First-principles data

[r2SCAN on r2SCAN+rVV10 geometries] freestanding (211)-oriented antipolar Pbca Hf0.5Zr0.5O2 thin film with a thickness of 5 cation layers, 8 H2O adsorbed on each side of the slab per 90 Å² cell, Hf and Zr on alternating planes, indexed to a 10.0 × 5.2 × 5.1 Å bulk cell (remark: not checked against measurements; some molecules are loosely bound and turn easily; sensitive to the arrangement of H): absolute value of the vacuum-level discontinuity across the film = 0.42 eV
[r2SCAN+rVV10] a free-standing (110) film of 4 cation layers cut from rutile (P42/mnm) GeO2, 2×1 cell, with 2 HCl taken up on each face per 36 Å² cell (remark: not checked against measurements; sensitive to the arrangement of H): absolute value of the vacuum-level discontinuity across the film = 0.01 eV, change in ionization potential relative to the bare film (from the bulk VBM, averaged over both surfaces) = -0.66 eV